Calculations on a Ga atom (bonded to 4 O at 1.85 to 1.89 Å) (the lower in coupling of 2 such) in a-InGaZnO4 cooled at a rate of 3 × 10¹² K/s (quenched structure 5, no defects) with LAK on r²SCAN geometries (remark: such values missed their lab check; a learned potential made the glass) yield a quadrupole coupling C_Q of ⁷¹Ga of -10.1 MHz.